B2GP-PLYP-D3(BJ)//ωB97X-D3(BJ) run on the gas-phase dissociative electron attachment e⁻ + Mo(PMe3) → Mo⁻ + PMe3 (remark: not checked against measurements; a ground state's spin is unsure) finished: thermodynamic threshold energy at 0 K = -0.03 eV
HSE06 on r²SCAN geometries run on amorphous GaZnO_x (Ga/Zn = 1/1), metal with a share of the trapped electrons at an O vacancy holding one H (charge -1; with two electrons trapped on metals) (remark: such values missed their lab check; a learned potential made the glass; most sites are probably less stable than at charge +1) finished: upper end of the range of unsigned ⁷¹Ga quadrupole couplings C_Q at 8 such gallium sites = 30.2 MHz, 1σ scatter in the magnitude of C_Q(⁷¹Ga) over 8 sites occupied by Ga = 4.9 MHz